Calculated properties

Pb2OF2 in P42/nmc, (100) surface, 8.2 Å film by r2SCAN+rVV10 → surface energy 0.49 J/m²